Calculated properties

ωB97M-V/SMD//B3LYP-D4 gives the second TS of F⁻-induced Ge–Si bond scission in aqueous Ge(SiH₃)(OH)₂-SiH₃ (a molecular model of SiGe) (no further explicit waters, etchant at 1 mol/L, associative path; at this point: Ge-Si breaks) a WBI of the Ge–Si bond to the leaving group of 0.07, an IAO-derived charge of the germanium center of 1.36 e and an IAO charge q(Si) of the leaving atom of -0.30 e.

HSE06 on r²SCAN geometries predicts that an O atom (bonded to 2 In and 1 Ga at 1.82 to 2.11 Å) in amorphous oxide of In and Ga in the atomic ratio 1:1 (melt-quench model no. 3, without defects) (remark: such values missed their lab check; a learned potential made the glass) has a nuclear quadrupole coupling constant C_Q of ¹⁷O of 6.01 MHz.

ωB97M-V//ωB97X-D3(BJ) gives gaseous ReO3(OMe) (name: methoxotrioxorhenium) (remark: not checked against measurements) a vertical ionization energy of 11.74 eV, an IE_ad of 11.20 eV and an adiabatic electron affinity Eea of 1.56 eV.

binary-encounter-Bethe (BEB) theory on Hartree-Fock orbitals with an ωB97M-V threshold gives gaseous dmp (name: 3-dimethylaminopropyl radical) (remark: not checked against measurements) an electron-impact ionization rate constant (Maxwellian EEDF, Te = 2 eV) of 4.1e-16 m³/s, an electron-impact ionization rate constant (Maxwellian EEDF, Te = 3 eV) of 2.9e-15 m³/s, an electron-impact ionization rate constant (Maxwellian EEDF, Te = 5 eV) of 1.9e-14 m³/s and an electron-impact ionization rate constant (Maxwellian EEDF, Te = 10 eV) of 1e-13 m³/s.

PBE0-D3(BJ)//ωB97X-D3(BJ) predicts that gaseous CH3CO (name: acetyl radical) (remark: this method's mean absolute error is over its lab check's limit) has an adiabatic electron affinity Eea of 0.26 eV.

LDA predicts that tetragonal (P42/nmc) Hf0.5Zr0.5O2 (clamped to the polar phase's (101) plane at +2% biaxial strain, in its own lowest orientation, one quasi-random Hf16Zr16O64 cell) (remark: the same calculation in r2SCAN+rVV10 missed its lab check; the tetragonal cell is distorted, and is tetragonal only on average) has a tr(ε^S)/3 (static, relative) of 34.3, a zero-frequency out-of-plane permittivity, strain-clamped, with the fourfold axis roughly 45° from the film normal of 28.6, a smallest principal static relative permittivity, strain-clamped of 19.8, an intermediate principal clamped static permittivity ε^S of 39.1 and a largest principal static dielectric constant at fixed strain of 44.0.

HSE06 ΔSCF on r²SCAN geometries predicts that an O atom (neighbours Zn at 1.96 Å (which has 4 O), Zn at 1.99 Å (5 O), In at 2.08 Å (4 O), Zn at 2.16 Å (4 O); 3.14 Å from the defect) at an O vacancy holding one H (charge +1; as H on metal; the missing O was bonded to 2 In and 1 Ga; nearest metals Ga at 1.5 Å, In at 2.2 Å, In at 2.7 Å, Ga at 3.5 Å and Ga at 3.6 Å) in a-InGaZnO₄ model prepared by cooling at 270 K/ps (remark: not checked against measurements; a learned potential made the glass; without the cell's charged background, about 0.2 eV higher per unit of positive charge) has a XPS chemical shift ΔEb of the O 1s level relative to its mean in the defect-free film of -0.25 eV.

optB88-vdW//r²SCAN+rVV10 predicts that tetrakis(dimethylamido)titanium adsorbed on a full inhibitor layer of aniline (bound by aniline + OH* → C6H6N* + H2O; 2.7 per nm²), less one molecule per cell, on amorphous TiO2 with 4.1 OH per nm² (1.46 nm² cell) (remark: not checked against measurements; one patch of a glass that a learned potential made) has a non-dissociative adsorption energy (negative if bound) of -1.72 eV.

ωB97M(2) with measured sublimation enthalpies predicts that Ru(s) formation from Ru(CH₂CHCHCH₂)(CO)₃(g) and 4 O₂(g) with 4 CO₂(g), 3 CO(g) and 3 H₂(g) as by-products (remark: the same calculation in ωB97M-V missed its lab check) has a heat of reaction at 298 K (ΔH) of -14.97 eV.

harmonic transition-state theory on rev-vdW-DF2 gives the reaction (Cp)* → CHCHCHCHCH* on Ni/Si-terminated NiSi(111) (remark: this method missed its lab check on barriers) a log10 kf(200 °C) in s⁻¹ of -3.4, a log10 kf(300 °C) in s⁻¹ of -0.5, a log10 kf(400 °C) in s⁻¹ of 1.6 and a log10 of the reverse rate constant in s⁻¹ at 300 °C of 3.0.

transition-state theory on r²SCAN+rVV10 (no better than guessing on published processes) predicts that the initial uptake of tetrakis(dimethylamido)hafnium after the inhibitor aniline (100 Pa; a full layer wherever it stays) on bare W(110) versus amorphous Si₃N₄ with 4.3 NH₂ and 4.3 NH per nm² (p_precursor = 10 Pa) (remark: this method missed its lab check on sticking probabilities; first steps on ideal surfaces, not a film's selectivity; one patch of a glass that a learned potential made; the slab has a lower form; this approach missed its lab check on selectivity; uptake on W(110) is rough) has a log10 of the uptake rate ratio of W(110) to Si₃N₄ at 150 °C of -3.0, a log10 of the uptake rate ratio of W(110) to Si₃N₄ at 250 °C of -2.8 and a log10 of the uptake rate ratio of W(110) to Si₃N₄ at 350 °C of -2.5.

transition-state theory on ωB97M-V//r²SCAN+rVV10 predicts that HfI4 adsorbed on methylated amorphous SiO₂ with 2.8 × 10¹⁴ Si-CH₃/cm² and 1.4 × 10¹⁴ OH/cm² (SiOCH model) (1.45 nm² periodic slab model) (remark: not checked against measurements; one patch of a glass that a learned potential made; the slab may have a lower form) has an Arrhenius activation energy of molecular desorption at 250 °C of 1.05 eV, a log10 k_des (k_des in s⁻¹) for desorption of the intact molecule at 150 °C of 5.4, a log10 k_des (k_des in s⁻¹) for desorption of the intact molecule at 250 °C of 7.8, a log10 k_des (k_des in s⁻¹) for desorption of the intact molecule at 350 °C of 9.4 and a log10 k_des (k_des in s⁻¹) for desorption of the intact molecule at 450 °C of 10.5.